{"compound": "Mg2STe", "space_group": "R3m, #160", "system": "(11-20) face, thickness t = 8.5 Å", "method": "HSE06 hybrid DFT", "avg. NN distance r_NN [Å]": 2.484, "slab thickness d between the centres of the outermost atoms [Å]": 7.362, "shortest interatomic distance d_min [Å]": 2.366}
{"compound": "In3Rh2La2", "space_group": "C2/m, #12", "system": "(100) face, thickness t = 14.1 Å", "method": "r2SCAN meta-GGA", "avg. NN distance r_NN [Å]": 2.672, "slab thickness d between the centres of the outermost atoms [Å]": 12.47, "shortest interatomic distance d_min [Å]": 2.481}